hybrid DFT (HSE06) run on Al7RhO12 (P-1) finished: mass density = 4.18 g cm⁻³, E_hull (compound itself excluded from the hull) = 31 meV per atom
DFT (r2SCAN) run on tetragonal Ti3Au4Sn4 (I-42m, No. 121) finished: mass density = 9.42 g cm⁻³, E_hull (compound itself excluded from the hull) = -12 meV per atom, cohesive energy of the solid = 4.02 eV atom⁻¹
DFT (r2SCAN) run on Y2HgS4 (Fd-3m) finished: mass density = 4.70 g cm⁻³, cohesive energy of the solid = 4.70 eV atom⁻¹
r²SCAN+rVV10 run on rhombohedral K2ScSb3Se4 (R-3m, No. 166) finished: mass density = 4.80 g cm⁻³, cohesive energy of the solid = 3.52 eV atom⁻¹
DFT (r2SCAN) run on monoclinic Pt2Ge5 (C2/c, No. 15) finished: mass density = 10.06 g cm⁻³, E_hull (compound itself excluded from the hull) = 113 meV per atom, cohesive energy of the solid = 4.57 eV atom⁻¹, density of states at the Fermi level = 0.22 per eV per atom
DFT (r2SCAN) run on AlSb (P63mc) finished: mass density = 4.19 g cm⁻³, E_hull (compound itself excluded from the hull) = -268 meV per atom, cohesive energy of the solid = 3.34 eV atom⁻¹; vs experimental value: AlSb (F-43m): density = 4.26 g/cm³ (300 K), cohesive energy = 3.6 eV per atom (enthalpy of atomisation)
DFT (r2SCAN) run on cubic YIr3B (Pm-3m, No. 221) finished: mass density = 15.17 g cm⁻³, E_hull (compound itself excluded from the hull) = 39 meV per atom, cohesive energy of the solid = 7.03 eV atom⁻¹, density of states at the Fermi level = 0.47 per eV per atom
r²SCAN+rVV10 run on CaCuP (P63/mmc) finished: mass density = 4.12 g cm⁻³, E_hull (compound itself excluded from the hull) = -126 meV per atom, cohesive energy of the solid = 4.31 eV atom⁻¹
r²SCAN+rVV10 run on orthorhombic NiO2 (Pnnm, No. 58) finished: mass density = 5.94 g cm⁻³, cohesive energy of the solid = 4.39 eV atom⁻¹
DFT (r2SCAN) run on tetragonal NaBa4SiS4 (I-4, No. 82) finished: mass density = 3.64 g cm⁻³, E_hull (compound itself excluded from the hull) = 111 meV per atom, cohesive energy of the solid = 4.41 eV atom⁻¹
DFT (r2SCAN) run on tetragonal SrGa2O4 (I-4, No. 82) finished: mass density = 4.60 g cm⁻³, E_hull (compound itself excluded from the hull) = 68 meV per atom, cohesive energy of the solid = 5.08 eV atom⁻¹
r²SCAN+rVV10 run on monoclinic HgZnGa2As2Se2 (Pm, No. 6) finished: mass density = 6.20 g cm⁻³, E_hull (compound itself excluded from the hull) = 30 meV per atom, cohesive energy of the solid = 2.98 eV atom⁻¹
r²SCAN+rVV10 run on Hg5Cd5Te2S8 (I-4) finished: mass density = 6.43 g cm⁻³, E_hull (compound itself excluded from the hull) = 35 meV per atom, cohesive energy of the solid = 2.46 eV atom⁻¹
r²SCAN+rVV10 run on rhombohedral AgBiS2 (R-3m, No. 166) finished: mass density = 7.23 g cm⁻³, E_hull (compound itself excluded from the hull) = -3 meV per atom, cohesive energy of the solid = 3.30 eV atom⁻¹; vs experimental value: AgBiS2 (room-temperature phase, hexagonal, P-3m1): density = 6.94 g/cm³ (298 K, X-ray)
r²SCAN+rVV10 run on monoclinic CdIn4As4Te (C2/m, No. 12) finished: mass density = 5.71 g cm⁻³, cohesive energy of the solid = 2.96 eV atom⁻¹, density of states at the Fermi level = 0.129 per eV per atom
DFT (r2SCAN) run on Cs8Zr4Ti10TaSiAsO35 (P1) finished: mass density = 4.27 g cm⁻³, E_hull (compound itself excluded from the hull) = 36 meV per atom, cohesive energy of the solid = 6.21 eV atom⁻¹